Within r²SCAN+rVV10, cubic CdS in F-43m is found to have a D_calc of 4.79 g/cc, a formation energy ΔE_cp relative to the most competing phases of -393 meV atom⁻¹ and a cohesive energy E_c of 2.99 eV per atom. As measured, it has a density of 4.82 g/cm³ (cubic). As measured, CdS (P63mc) has a cohesive energy of 538 kJ/mol (heats of formation).

monoclinic La5 O12 Sn2 in C2/m was studied in DFT (r2SCAN), where its D_calc equals 6.19 g/cc, its formation energy ΔE_cp relative to the most competing phases equals 63 meV atom⁻¹, its cohesive energy E_c equals 6.19 eV per atom and its density of states at the Fermi level equals 0.51 per eV per atom.

tetragonal In2 P1 Sb1 in I-42d was studied in r²SCAN+rVV10, where its D_calc equals 5.35 g/cc, its formation energy ΔE_cp relative to the most competing phases equals 22 meV atom⁻¹ and its cohesive energy E_c equals 3.16 eV per atom.

Within DFT (r2SCAN), Na2SO4 in Cmcm is found to have a D_calc of 2.74 g/cc, a formation energy ΔE_cp relative to the most competing phases of -141 meV atom⁻¹ and a cohesive energy E_c of 4.32 eV per atom. In the lab, it shows a density of 2.696 g/cm³ (III (orthorhombic)). In the lab, Na2SO4 (Fddd) shows a cohesive energy of 2877.2 kJ/mol (enthalpy of atomisation at 298 K).

tetragonal Cr1 Cu1 O6 Te1 in P42nm was studied in r²SCAN+U, where its D_calc equals 6.07 g/cc, its formation energy ΔE_cp relative to the most competing phases equals 48 meV atom⁻¹ and its density of states at the Fermi level equals 0.22 per eV per atom.

Within DFT (r2SCAN), Li3CaGa2 in C2/m is found to have a D_calc of 2.87 g/cc, a formation energy ΔE_cp relative to the most competing phases of 27 meV atom⁻¹, a cohesive energy E_c of 2.40 eV per atom and a density of states at the Fermi level of 0.33 per eV per atom.

Within BEEF-vdW, tetragonal Ir1 Zr4 in I4/m is found to have a D_calc of 8.81 g/cc, a formation energy ΔE_cp relative to the most competing phases of 34 meV atom⁻¹ and a density of states at the Fermi level of 1.14 per eV per atom.

Within DFT (r2SCAN), tetragonal Hf1 Mo1 N1 in P4/nmm is found to have a D_calc of 12.15 g/cc, a formation energy ΔE_cp relative to the most competing phases of 35 meV atom⁻¹, a cohesive energy E_c of 6.87 eV per atom and a density of states at the Fermi level of 0.35 per eV per atom.

Within DFT (r2SCAN), monoclinic Ca2 Li3 N3 Ni3 in P2/m is found to have a D_calc of 3.59 g/cc, a formation energy ΔE_cp relative to the most competing phases of 43 meV atom⁻¹, a cohesive energy E_c of 3.92 eV per atom and a density of states at the Fermi level of 0.17 per eV per atom.

monoclinic C7H7N2SBr in C2/c was studied in r²SCAN+D4, where its D_calc equals 1.76 g/cc and its formation energy ΔE_cp relative to the most competing phases equals 244 meV atom⁻¹.

L10 TiGa in P4/mmm was studied in r²SCAN+rVV10, where its D_calc equals 6.38 g/cc, its formation energy ΔE_cp relative to the most competing phases equals -21 meV atom⁻¹, its cohesive energy E_c equals 4.51 eV per atom and its density of states at the Fermi level equals 0.60 per eV per atom.

Within DFT (r2SCAN), orthorhombic Ni2 Sc2 Si3 in Cmcm is found to have a D_calc of 4.72 g/cc, a formation energy ΔE_cp relative to the most competing phases of 15 meV atom⁻¹, a cohesive energy E_c of 5.31 eV per atom and a density of states at the Fermi level of 0.43 per eV per atom.

Within DFT (r2SCAN), cubic double perovskite Ba2YRuO6 is found to have a D_calc of 6.39 g/cc, a formation energy ΔE_cp relative to the most competing phases of -70 meV atom⁻¹ and a cohesive energy E_c of 5.91 eV per atom.

triclinic K2ZnCr4O14·2H2O in P-1 was studied in r²SCAN+rVV10, where its D_calc equals 2.90 g/cc, its formation energy ΔE_cp relative to the most competing phases equals -1 meV atom⁻¹ and its cohesive energy E_c equals 4.45 eV per atom.

Within DFT (r2SCAN), tetragonal Ga2 Ge1 Mg1 N4 in I-42m is found to have a D_calc of 5.25 g/cc, a formation energy ΔE_cp relative to the most competing phases of 23 meV atom⁻¹ and a cohesive energy E_c of 4.45 eV per atom.

Within r²SCAN+U, tetragonal Ca1 Mo2 O4 in I41/amd is found to have a D_calc of 5.15 g/cc.

Within DFT (r2SCAN), η2-CuAl is found to have a D_calc of 5.49 g/cc, a formation energy ΔE_cp relative to the most competing phases of -13 meV atom⁻¹, a cohesive energy E_c of 3.98 eV per atom and a density of states at the Fermi level of 0.19 per eV per atom. Experimentally, it has a density of 5.31 g/cm³ (η).

trigonal Ga1 Gd1 Ge2 Zn1 in P3m1 was studied in DFT-PBEsol, where its D_calc equals 7.18 g/cc, its formation energy ΔE_cp relative to the most competing phases equals 50 meV atom⁻¹ and its density of states at the Fermi level equals 0.13 per eV per atom.

Within DFT (r2SCAN), Sc2IrO6 in P42/mnm is found to have a D_calc of 5.98 g/cc, a formation energy ΔE_cp relative to the most competing phases of 47 meV atom⁻¹ and a cohesive energy E_c of 6.00 eV per atom.

paracostibite (CoSbS) was studied in r²SCAN+rVV10, where its D_calc equals 7.09 g/cc, its formation energy ΔE_cp relative to the most competing phases equals -28 meV atom⁻¹ and its cohesive energy E_c equals 4.03 eV per atom. In experiments on it, the density is 7.1 g/cm³ (paracostibite, X-ray density from cell).

triclinic Br2 Cs1 S3 in P-1 was studied in r²SCAN+rVV10, where its D_calc equals 3.28 g/cc, its formation energy ΔE_cp relative to the most competing phases equals 68 meV atom⁻¹ and its cohesive energy E_c equals 2.81 eV per atom.

Within r²SCAN+U, triclinic O13 V7 in P1 is found to have a D_calc of 4.65 g/cc and a formation energy ΔE_cp relative to the most competing phases of 0 meV atom⁻¹.

Within DFT (r2SCAN), tetragonal Al1 Fe2 Ni5 in I4/mmm is found to have a D_calc of 8.09 g/cc, a formation energy ΔE_cp relative to the most competing phases of 23 meV atom⁻¹, a cohesive energy E_c of 4.76 eV per atom and a density of states at the Fermi level of 0.60 per eV per atom.

Within DFT (r2SCAN), orthorhombic Ca1 O4 Ti2 in Cmcm is found to have a D_calc of 4.44 g/cc, a formation energy ΔE_cp relative to the most competing phases of 32 meV atom⁻¹, a cohesive energy E_c of 6.49 eV per atom and a density of states at the Fermi level of 0.39 per eV per atom.

antifluorite Na2S was studied in r²SCAN+rVV10, where its D_calc equals 1.92 g/cc, its formation energy ΔE_cp relative to the most competing phases equals -603 meV atom⁻¹ and its cohesive energy E_c equals 3.06 eV per atom. Experiment gives it a density of 1.856 g/cm³ (cubic, 287 K) and a cohesive energy of 2.998 eV per atom (antifluorite).

orthorhombic Bi2 In2 Tm5 in Cmce was studied in DFT (r2SCAN), where its D_calc equals 9.83 g/cc, its formation energy ΔE_cp relative to the most competing phases equals -10 meV atom⁻¹ and its density of states at the Fermi level equals 0.48 per eV per atom.

Within r²SCAN+rVV10, cubic Cd1 Po1 in F-43m is found to have a D_calc of 7.08 g/cc, a formation energy ΔE_cp relative to the most competing phases of -179 meV atom⁻¹ and a cohesive energy E_c of 2.19 eV per atom. Experimentally, Cd1 Po1 (F-43m) has a density of 7.2 g/cm³ (sphalerite).

Within DFT (r2SCAN), rhombohedral Ca4 Se5 Y1 in R-3m is found to have a D_calc of 4.20 g/cc, a formation energy ΔE_cp relative to the most competing phases of 6 meV atom⁻¹, a cohesive energy E_c of 4.77 eV per atom and a density of states at the Fermi level of 0.14 per eV per atom.

Within DFT (r2SCAN), orthorhombic Ag1 Ga2 Tb1 in Cmcm is found to have a D_calc of 8.72 g/cc, a formation energy ΔE_cp relative to the most competing phases of 58 meV atom⁻¹ and a density of states at the Fermi level of 0.36 per eV per atom.

Within DFT (r2SCAN), tetragonal F8 Na3 Pa1 in I4/mmm is found to have a D_calc of 4.72 g/cc, a formation energy ΔE_cp relative to the most competing phases of -46 meV atom⁻¹ and a cohesive energy E_c of 5.00 eV per atom.

Within r²SCAN+rVV10, nevskite (BiSe) in P-3m1 is found to have a D_calc of 7.93 g/cc, a formation energy ΔE_cp relative to the most competing phases of 5 meV atom⁻¹, a cohesive energy E_c of 2.97 eV per atom and a density of states at the Fermi level of 0.06 per eV per atom. Experiment gives it a density of 7.98 g/cm³.

monoclinic Sc2 Zr1 in C2/m was studied in DFT (r2SCAN), where its D_calc equals 4.13 g/cc, its formation energy ΔE_cp relative to the most competing phases equals 6 meV atom⁻¹, its cohesive energy E_c equals 4.58 eV per atom and its density of states at the Fermi level equals 0.81 per eV per atom.